Simulation summary

At the r2SCAN level, rhombohedral In2Ga2AlP5 in R3m (-2.4% (0001) biaxial strain) shows a lattice constant a of 3.886 angstrom, a c-axis length of 49.61 angstrom, a mass density of 4.230 g/cm³, an average nearest-neighbor distance ⟨dNN⟩ of 2.393 angstrom, a min. Al–1NN distance of 2.365 angstrom and a first-shell Al bond distance (max.) of 2.374 angstrom. At the PBE+D3(BJ) level, orthorhombic W3MoSe8 in Imm2 (-0.5% (001) biaxial strain) shows a lattice constant a of 3.264 angstrom, a unit-cell edge length b of 25.41 angstrom, a c-axis length of 5.690 angstrom, a mass density of 9.002 g/cm³, an average nearest-neighbor distance ⟨dNN⟩ of 2.531 angstrom and a min. W–1NN distance of 2.530 angstrom. According to PBE, trigonal GaAlN2 in P3m1 (-1% (0001) biaxial strain) has a lattice constant a of 3.141 angstrom, a c-axis length of 20.65 angstrom, a mass density of 4.696 g/cm³, an average nearest-neighbor distance ⟨dNN⟩ of 1.917 angstrom, a min. Ga–1NN distance of 1.935 angstrom and a first-shell Ga bond distance (max.) of 1.983 angstrom. According to PBE, rhombohedral Eu2SeTe in R-3m (+0.8% (0001) biaxial strain) has a lattice constant a of 4.486 angstrom, a c-axis length of 21.77 angstrom, a mass density of 6.703 g/cm³, an average nearest-neighbor distance ⟨dNN⟩ of 3.128 angstrom, a min. Te–1NN distance of 3.235 angstrom and a first-shell Te bond distance (max.) of 3.235 angstrom. According to r2SCAN, monoclinic La2Y2N3F3 in Pm has a lattice constant a of 6.115 angstrom, a unit-cell edge length b of 3.756 angstrom, a c-axis length of 7.045 angstrom, a mass density of 5.696 g/cm³, an average nearest-neighbor distance ⟨dNN⟩ of 2.348 angstrom and an interaxial angle β in the conventional cell of 91.78 degrees. According to LDA, a sheet of ZrTe2 has a lattice constant a of 3.848 angstrom, an average nearest-neighbor distance ⟨dNN⟩ of 2.864 angstrom and a vertical height h between the lowest and highest atoms of 3.616 angstrom. According to PBE+D3(BJ), trigonal ZrSn3Se8 in P-3m1 (under uniaxial strain of -1.5% in the [1-100] direction) has a lattice constant a of 7.565 angstrom, a c-axis length of 6.020 angstrom, a mass density of 5.950 g/cm³, an average nearest-neighbor distance ⟨dNN⟩ of 2.701 angstrom, a min. Se–1NN distance of 2.691 angstrom and a first-shell Se bond distance (max.) of 2.742 angstrom. According to PBE+D3(BJ), trigonal WMo2ReS8 in P3m1 (-1% (0001) biaxial strain) has a lattice constant a of 3.117 angstrom, a c-axis length of 24.15 angstrom, a mass density of 6.689 g/cm³, an average nearest-neighbor distance ⟨dNN⟩ of 2.397 angstrom, a min. W–1NN distance of 2.401 angstrom and a first-shell W bond distance (max.) of 2.402 angstrom. At the PBEsol level, GeSi2O6 in C2 (+3% biaxial strain in the (001) plane) shows a lattice constant a of 8.917 angstrom, a unit-cell edge length b of 5.069 angstrom, a c-axis length of 5.460 angstrom, a mass density of 3.025 g/cm³, an average nearest-neighbor distance ⟨dNN⟩ of 1.650 angstrom and a min. O–1NN distance of 1.633 angstrom. At the r²SCAN+D3(BJ) level, GeSiBi2Cl2 in Pmm2 shows a lattice constant a of 3.975 angstrom, a unit-cell edge length b of 4.077 angstrom, a c-axis length of 11.31 angstrom, a mass density of 5.340 g/cm³ and an average nearest-neighbor distance ⟨dNN⟩ of 2.483 angstrom. At the PBEsol level, monoclinic La2MnSnO6 in C2/m (under uniaxial strain of -2% in the [100] direction) shows a lattice constant a of 9.777 angstrom, a unit-cell edge length b of 5.700 angstrom, a c-axis length of 5.728 angstrom, a mass density of 6.902 g/cm³, an average nearest-neighbor distance ⟨dNN⟩ of 2.124 angstrom and a min. Sn–1NN distance of 2.060 angstrom. According to PBE, hexagonal SrZrAg2Pb2 in P-62m (P = 2 GPa) has a lattice constant a of 7.372 angstrom, a c-axis length of 9.437 angstrom, a mass density of 9.073 g/cm³, an average nearest-neighbor distance ⟨dNN⟩ of 2.967 angstrom and a mean distance between the strontium site and the 16 closest atoms of 3.601 angstrom. According to PBE, tetragonal Li2FeTe2 in P-4m2 (spin-restricted) has a lattice constant a of 4.269 angstrom, a c-axis length of 6.469 angstrom, a mass density of 4.576 g/cm³ and an average nearest-neighbor distance ⟨dNN⟩ of 2.622 angstrom. According to PBEsol, orthorhombic HfTi7Si8 in Pmmm (under uniaxial strain of +0.8% in the [010] direction) has a lattice constant a of 3.631 angstrom, a unit-cell edge length b of 7.675 angstrom, a c-axis length of 8.328 angstrom, a mass density of 5.283 g/cm³, an average nearest-neighbor distance ⟨dNN⟩ of 2.631 angstrom and a min. Si–1NN distance of 2.594 angstrom. At the PBE level, trigonal Y3GaP4 in P3m1 (P = 8 GPa) shows a lattice constant a of 4.528 angstrom, a c-axis length of 10.83 angstrom, a mass density of 3.977 g/cm³, an average nearest-neighbor distance ⟨dNN⟩ of 2.614 angstrom and an average first-shell bond length around the P site of 2.633 angstrom. At the PBEsol level, orthorhombic Rh5Ga2As in Pbam (+0.5% (100) biaxial strain) shows a lattice constant a of 5.352 angstrom, a unit-cell edge length b of 10.18 angstrom, a c-axis length of 4.044 angstrom, a mass density of 10.98 g/cm³, an average nearest-neighbor distance ⟨dNN⟩ of 2.461 angstrom and a min. Ga–1NN distance of 2.475 angstrom.